## tetragonal Br4Cs2I2Sn in I4/mmm
DFT-PBEsol results
remark: doubtful
reciprocal of the direction-averaged inverse hole effective mass: 0.886 m_0

## tetragonal Al4Mg5Zn4(101) in I4/m, t_film = 11.3 Å
SOGGA results
mean density of states in a window of roughly ±0.2 eV centred on EF: 0.356 states/eV per atom